crystal & space group & case & theory & remark & ΔE$_f$ [eV] \\
\hline
Au3In & Pm-3m & neutral N interstitial, 32-atom cell, Au-rich & r2SCAN+SOC & doubtful & 2.63 \\
TaNb$_{14}$Rh & P4/mmm & neutral Nb vacancy (V$_\text{Nb}$) (site 1 of 5), 32-atom cell, from the pure elements & DFT-HSE06 & doubtful: it includes the strain energy of another functional's geometry & 3.59 \\